initially bare monoclinic HfO2(-111), then modified (O replaced by S: 3.1 per nm²), recoil ejection of HfS from the surface, kick along the outward normal to the group HfS as a whole with ligands that it shared with its neighbours, which has 4 Hf-O, 1 Hf-S and 1 S-Hf bonds to the surface and whose Hf lies 1.48 Å below the highest atom, 1.31 nm² cell at 0 K, one trajectory after a recoil of 17.27 eV, the departing fragment being the kicked atoms with any ligands that hung on them, less any that have broken away by r2SCAN molecular dynamics (remark: may be off, as the trajectory didn't conserve energy well) -> surface-ward force on the departing fragment at 140.83 fs 0.25 eV/Å, surface-ward force on the departing fragment at 182.83 fs 3.22 eV/Å, surface-ward force on the departing fragment at 245.82 fs 0.86 eV/Å, surface-ward force on the departing fragment at 314.82 fs 0.47 eV/Å